First-principles data

According to HSE06-D3(BJ)//r2SCAN+rVV10, the etch step *ZrCl + HCl(g) → *ZrCl-Cl + H (on 1 O), where Cl is shared with Zr (HCl splitting its H-Cl bond; once the site has reacted with 1 HCl) on bare monoclinic ZrO2(001) slab (simulation box with 1.07 nm² in-plane area) (remark: not checked against measurements; the surface is metastable, as it has a lower form) has a binding energy of the reactant to the surface (negative if bound) of -0.52 eV, an energy of the product state with respect to the non-interacting reactants of -1.19 eV and a lowest-energy-product ΔE for the same dissociation, from separated reactants, bonding may differ from the equation of -2.01 eV.
According to ωB97M-V//r2SCAN+rVV10, the reaction H2S(g) → SH* + H* (dissociative adsorption; SH goes to the In atom and H to the P atom) at two bonded surface atoms (bare In and bare P) on bare InP(111)A-(2×2) (slab model with a 1.80 nm² lateral cell) (remark: not checked against measurements) has a binding energy before reaction (negative if bound) of -0.43 eV and an overall reaction energy, from the separated reactants to the product of -1.01 eV.
At the r2SCAN meta-GGA level, Ti_Si-B_Si in β-silicon nitride (No. 176) (charge -1, atom: B with 4 N at 1.56 to 1.67 Å, part of the defect) shows a ground-state partial charge on boron from Bader analysis of 2.23 e.
At the HSE06 hybrid DFT level, H_i near the a-Al2O3/bixbyite In2O3(001) interface (0.9 Å into the bixbyite In2O3 from interface 1, bonded to 1 O at charge +1, bonded to 1 Al + 1 In at charge -1) (remark: one site in one model) shows a net spin magnetic moment in charge state -1 of 0.00 μB, a shortest bond length of the H atom, to Al, charge state -1 of 1.689 angstrom and an IAO charge of the H atom, charge state -1 of -0.27 e.
According to PW6B95-D3(BJ)//ωB97X-D3(BJ), the homogeneous gas reaction in which Sn(CH3)4 and BH3 swap ligands to yield SnH(CH3)3 and BH2CH3 (remark: not checked against measurements) has a ΔH‡(298 K) relative to separated reactants on the singlet surface of 10.3 kJ/mol.
At the r2SCAN+rVV10 level, Hf0.5Zr0.5O2:Tb (Pca2₁, 12.5% cation-site substitution, 3.12% of O sites vacant for charge balance) (unstressed, one Hf14Zr14Tb4O62 SQS, +P to −P along the lowest unconstrained path located, 32 f.u. switched) (remark: 4f levels left out) shows a transition-state cell volume normalised by the number of cation sites of 34.18 Å^3 and a calculated band gap Eg (at the transition state) of 3.8 eV.
According to RPA+rSE@PBEsol//r2SCAN+rVV10, RuO4 adsorbed on an α-cristobalite SiO2(101) slab carrying 4.9 F per nm² (molecular adsorption, coverage 0.61 nm⁻²) (remark: not checked against measurements) has an adsorption energy (negative if bound) of -0.35 eV.
According to RPBE on rescaled rev-vdW-DF2 geometries, H out-diffusion at the ferromagnetic Ni(111) surface (initial state: most stable site 2.15–4.3 Å deep, final state: most stable subsurface site down to 2.15 Å, moving atom: the most weakly adsorbed of 7 H per cell (14.7 nm⁻²), others remain adsorbed) (remark: not checked against measurements) has an Ea (overall, without ZPE) of 0.42 eV.
At the LC-ωPBE-D3(BJ)/SMD//B3LYP-D4 level, the aqueous cleavage of the Ge-O bond of Ge(OH)3-OGe(OH)3 (a cluster model of GeO2) by water (6 further explicit waters, in pure water, associative path) (remark: this method missed its lab check) shows a Gibbs energy of activation at 25 °C taken as the largest increase from the reactants or any preceding minimum of 40.9 kJ/mol and a log10 of the Eyring rate constant per bond (s⁻¹) in pure water at 25 °C of 5.6.
At the HSE06 hybrid DFT level, a Co_Ti center in anatase titania (No. 141) (spin state with total moment 1 μB for defect charge 0 and 2 μB for defect charge -1, metastable form of the defect at charge -1) (remark: the same atoms are lower as another defect; a lower electronic state was found; such energies were too low in their lab check) shows a vertical photoluminescence energy for electron capture at charge 0 of 1.26 eV and a vertical photoionisation energy for electron release from charge state -1 of 3.27 eV.
According to harmonic transition-state theory on RPBE//rev-vdW-DF2, the elementary step WO2Cl2* → WOCl2* + O* on the Si termination of tetragonal WSi2(112) at 8.0 nm⁻² Cl precoverage (slab area 1.24 × 10⁻¹⁴ cm² per cell) (remark: the layer has a lower arrangement that the search missed; the surface itself rearranges; the layer rearranges into a higher form than its reference, and a lower one may exist; may include a further rebuilding of the surface; may be too fast, as any rise to the separated fragments isn't counted) has a log10 of the reactive sticking coefficient at 300 °C, neglecting site blocking by the layer of -31.8.
At the r2SCAN on r2SCAN+rVV10 geometries level, an Al atom (in C2H6Al; bonded to 2 C, and to 2 N of the surface) of the adsorbed product of the step N-H* + AlMe3 → N-AlMe2* + CH4 on TiN(111) with a complete NH monolayer at the would-be N positions (adsorption density 1.08 nm⁻²) (remark: an idealized termination; the product may have lower forms) shows an initial-state Bader charge of Al (no core hole) of 2.33 e, a final-state Bader charge of Al, including the core-hole charge of 2.44 e and an adsorbate Bader electron gain in the core-hole state (overstates charge transfer) of 0.53.
According to rev-vdW-DF2, Nb_Mo in Mo(100) (site depth 3.0 Å) has a h_Nb above the clean-surface top atomic plane of -3.02 angstrom, a distance of Nb from the ideal lattice position of 0.01 angstrom, a nearest-neighbor Nb–Mo distance of 2.74 angstrom, a Bader charge of the niobium atom of 0.61 e and a maximum displacement of the host atoms of 0.03 angstrom.
At the r2SCAN meta-GGA level, a V_O complex with 2 N replacing 2 neighboring O, near the a-HfO2/a-SiO2 interface (1.2 Å deep in a-HfO2, measured from interface 1) (remark: one site in one model; a metastable level in HSE06; a nearby site is lower; a lower state of another sort isn't counted; the same calculation in HSE06 missed its lab check) shows a trap energy ET − EV for the +1/0 transition, with respect to the a-HfO2 valence band of 0.91 eV.
At the harmonic transition-state theory on r2SCAN+rVV10//rev-vdW-DF2 level, the reaction Al(N(CH3)2)3* → Al(N(CH3)2)2* + N(CH3)2* on Al-terminated θ-CuAl2(001) precovered with 2.2 dmap per nm² (1.83 nm² cell, dmap: 1-dimethylamino-2-propoxide) (remark: the same calculation in rev-vdW-DF2 missed its lab check on clean surfaces' barriers; the surface itself rearranges; the layer rearranges into a higher form than its reference, and a lower one may exist; any barrier to entering the layer is left out; may be too fast, as any rise to the separated fragments isn't counted) shows a log10 of the reactive sticking coefficient at 300 °C, neglecting site blocking by the layer of -9.0.
At the r2SCAN+rVV10 level, the reaction Si-O + CH3OH → Si-OCH3 + H-O of one molecule with one Si-O bond in Zn2SiO4 in non-crystalline form (TS, typical Si–O bond of 1.62 Å, attacked Si: 4 O, leaving O: 1 Si, 2 Zn at 120°, 141° to the bond) (remark: a learned potential made the glass; other bonds change too; leaves out any barrier to the bond's final parting) shows a Bader charge on Si at the site of attack of 3.23 e, a net Bader charge on the departing O of -1.50 e, a QTAIM charge of the molecule's O atom of -1.25 e and an atoms-in-molecules (AIM) net charge of the transferred hydrogen of 0.68 e.
At the r2SCAN ΔSCF level, a Zn atom (neighbours O at 1.92, 2.02 and 2.04 Å; H at 1.63 Å; nearest metal Zn at 2.91 Å; 1.63 Å from the defect) at interstitial H (charge -1; as H on metal; nearest metals Zn at 1.6 Å, Zn at 1.9 Å, In at 2.0 Å, Zn at 2.2 Å and In at 3.4 Å) in amorphous In-Ga-Zn oxide (In:Ga:Zn = 5:1:6) (remark: not checked against measurements; a learned potential made the glass; usually not the lowest form at this charge; without the cell's charged background, about 0.2 eV higher per unit of positive charge) shows a core-electron binding energy shift ΔCEBE of Zn 2p from the Zn mean in the defect-free film of 0.49 eV.
At the rev-vdW-DF2 level, the reaction SiHCl3* → SiHCl2* + Cl* on Si-terminated TaSi2(10-12) precovered with 7.9 Br per nm² (1.53 nm² cell) (remark: not checked against measurements; the surface itself rearranges; the layer rearranges into a lower form than its reference; the layer rearranges into a higher form than its reference, and a lower one may exist; the layer has a lower arrangement that the search missed; may include a further rebuilding of the surface) shows a reaction energy at infinite separation of the adsorbed species of 1.16 eV.
According to ωB97M-V/C-PCM//B3LYP-D4, the aqueous-phase oxidation of Si(OH)F-Si at its Si-Si bond (edge site, H-passivated Si10 cluster, (100) model) by H2O2 with HF (explicit solvation +3 H2O, 1 M etchant, components pre-bound, alternative to the lowest path located, stepwise oxidation) (remark: this method missed its lab check) has a Gibbs energy of activation at 25 °C taken as the largest increase from the reactants or any preceding minimum of 79.0 kJ/mol.
At the HSE06 hybrid DFT level, Si_Al-Mg_Al in α-aluminum oxide (No. 167) (energetically preferred configuration in each charge state) (remark: the pair may not be bound; not checked against measurements) shows a lowest principal value of the force dipole tensor at defect charge q = -2, Fermi level at the top of the valence band (positive when it dilates the crystal) of 7.7 eV, an intermediate principal value of the force dipole tensor (elastic dipole, positive for dilation of the crystal) in the -2 charge state, EF at the valence band top of 29.6 eV and a P1 in the -2 charge state for EF = Ev (elastic dipole principal values ordered P1 ≥ P2 ≥ P3, positive for dilatation of the crystal) of 32.0 eV.
At the PBE0-D3(BJ)//ωB97X-D3(BJ) level, the gas-phase dissociation Ru(vtms)(CO)3 → Ru(CO)3 + SiMe3(vinyl) (vtms: vinyltrimethylsilane) (remark: not checked against measurements) shows a bond cleavage energy at 0 K of 1.75 eV.
According to PBEsol (partly with r2SCAN force constants) + T-matrix and Boltzmann transport, S on Ge's site in diamond-cubic Ge (Fd-3m) (charge +2, no free-carrier scattering, 1e20 defects/cm³) (remark: the same calculation in r2SCAN missed its lab check on dopants that give free carriers; from a small supercell, whose images affect the defect strongly; the host's gap nearly or wholly closes in this functional; the force constants are rough; sensitive to a small gap between the defect's levels) has an average inverse relaxation time for phonon-defect scattering at 0.5 THz of 0.031 ns⁻¹, an average inverse relaxation time for phonon-defect scattering at 1 THz of 0.48 ns⁻¹, an average inverse relaxation time for phonon-defect scattering at 1.5 THz of 2.9 ns⁻¹, an average inverse relaxation time for phonon-defect scattering at 2 THz of 25 ns⁻¹, an average inverse relaxation time for phonon-defect scattering at 3 THz of 21 ns⁻¹ and an average inverse relaxation time for phonon-defect scattering at 4 THz of 20 ns⁻¹.
According to LAK on r2SCAN geometries, an O atom (bonded to 1 In, 1 Ga and 2 Zn; 3.59 Å from the defect) at an O vacancy holding two H (charge +2; as one H on metal and a hydroxyl; the missing O was bonded to 1 In, 1 Ga and 1 Zn; nearest metals Zn at 1.9 Å, Ga at 2.1 Å, In at 2.9 Å, Ga at 3.3 Å and Ga at 3.3 Å) in amorphous indium gallium zinc oxide with an atomic ratio of In:Ga:Zn = 1:2:1 (remark: such values missed their lab check; a learned potential made the glass) has a ¹⁷O quadrupolar coupling constant C_Q of 1.84 MHz.
At the LAK on r2SCAN geometries level, an O atom (bonded to 2 In and 2 Zn; 3.29 Å from the defect) at an O vacancy (charge 0; the missing O was bonded to 2 In and 2 Zn; nearest metals In at 1.7 Å, Zn at 2.1 Å, Zn at 2.4 Å, In at 2.6 Å and Zn at 3.2 Å) in amorphous In-Zn oxide (In:Zn = 1:2) (remark: such values missed their lab check; a learned potential made the glass; it may ionize in a larger cell) shows a ¹⁷O quadrupolar coupling constant C_Q of 1.94 MHz.